Computed values

Formula  Theory  Result
BaCu$_2$O$_2$ (001) deposited on monoclinic Al$_2$O$_3$ (100)  r²SCAN+rVV10  interface separation energy 0.918 J/m^2; shortest interatomic distance across the interface 1.92 angstrom; interface dipole -1.35 eV
Na (100) deposited on CoB (110)  r²SCAN+rVV10  interface separation energy 1.81 J/m^2; shortest interatomic distance across the interface 2.61 angstrom; contact potential difference Φ(Na) − Φ(CoB) -2.55 eV
Pb$_3$O$_4$ (110) deposited on CaF$_2$ (111), coincidence cell 2  r²SCAN+rVV10  interface separation energy 0.257 J/m^2; shortest interatomic distance across the interface 2.81 angstrom; interface dipole 0.194 eV
Fm-3m BaTe(100) on P-421m BaTe3(001)  r²SCAN+rVV10  interface separation energy 0.331 J/m^2; shortest interatomic distance across the interface 3.10 angstrom; interface dipole -0.796 eV